Calculated properties

| Formula | Symmetry | Method | Result |
|---|---|---|---|
| calciborite (CaB2O4) | Pccn | r2SCAN shifted to the HSE06 gap | refractive index at long wavelengths 1.64; electronic permittivity 2.69; refractive index at 589 nm 1.65; birefringence at long wavelengths 0.056; birefringence at 589 nm 0.058; Abbe number 80 |
| pseudo-hollandite Cr₅TlS₈ | - | DFT-r2SCAN | mean Bader basin volume (Tl) 28.6 Å³; mean Bader basin volume (Cr) 9.5 Å³; mean Bader basin volume (S) 22.9 Å³ |
| La7GeBi2N2 | I4/mmm | r2SCAN+rVV10 | shear modulus 33.5 GPa; Young's modulus 85.8 GPa; Poisson ratio 0.28; density 7.42 g/cm³; hydrostatic bulk modulus 65.0 GPa; universal anisotropy index 0.41 |
| monoclinic NpBa₂Na₃O₆ | C2/m | r2SCAN+U | sizes of spin moments (with spin-orbit coupling, Np) 1.71 μB; net spin moment (with spin-orbit coupling) 1.87 μB per formula unit |